Simulation summary

1. CaMgAgSn2 intermetallic (I-4m2, no. 119): r2SCAN mean Bader charge on calcium atoms 1.43 e, mean Bader charge on magnesium atoms 1.52 e, mean Bader charge on silver atoms -0.57 e, mean Bader charge on tin atoms -1.19 e
2. Co2Ni4Rh3 (P-1): r2SCAN mean Bader charge on cobalt atoms 0.31 e, mean Bader charge on nickel atoms 0.09 e, mean Bader charge on rhodium atoms -0.32 e